When Sn in the Si(001) surface at a strain of +4% and Sb chemical potential Δμ = −0.8 eV is calculated with r²SCAN, the surface energy γ is 1.07 J/m^2, the surface-clearing potential is -1.16 eV, the distance in chemical potential to a phase boundary is 0.27 eV and the energy of the segregated relative to the unsegregated state is -0.296 eV.